Computed values

Compound & Symmetry & Theory & Result \\
\hline
BaGa(PO4)2 & P-3 & HSE06 & highest O on-site moment magnitude within atom-centered spheres 0.20 Bohr magnetons \\
K3MgMn2Cl9 & P-3m1 & HSE06 & highest Mn on-site moment magnitude within atom-centered spheres 4.45 Bohr magnetons \\